| Crystal | Symmetry | Theory | Result |
|---|---|---|---|
| Rb2NaGaSb2 | Ibam | r2SCAN+rVV10 | energy above the hull (EAH) 0.0 meV/atom; cohesive energy 2.47 eV/atom; mass per unit volume 4.12 g/cm^3; formation energy E_f calculated with spin–orbit coupling (SOC) -0.570 eV/atom |
| RbReH2Cl8 | P-1 | r2SCAN+rVV10 | average electron effective mass 3.10 mₑ |
| BaPdO(AsO4) | C2/c | r2SCAN | number of 5p electrons per barium atom in filled states 5.9; mean energy of the filled barium 5p states measured from the valence band edge -10.55 eV; number of 4d electrons per palladium atom in filled states 8.2; mean energy of the filled palladium 4d states measured from the valence band edge -2.50 eV; number of 4s electrons per arsenic atom in filled states 0.5; mean energy of the filled arsenic 4s states measured from the valence band edge -8.46 eV |
| Rb3CdB5O10 | P21/c | r2SCAN | average Rb Bader charge 0.88 e; average Cd Bader charge 1.32 e; average B Bader charge 2.41 e; average O Bader charge -1.60 e |